{"formula": "Fm-3m Li2S(111) on R-3c AlF3(01-12)", "xc": "r2SCAN+rVV10", "ideal work of separation (W_sep) [J m-2]": 0.30, "shortest nearest-neighbor distance across the interface [Å]": 1.85, "dipole-induced potential shift at the interface [eV]": 0.05}
{"formula": "monolayer GeS contacted by Ta (110)", "xc": "r2SCAN+rVV10 with HSE06 band edges", "remark": "the sheet didn't stay whole; this method failed a lab check: a barrier's change between two contacts, against spectra", "electron Schottky barrier [eV]": 1.281, "hole Schottky barrier [eV]": 1.118}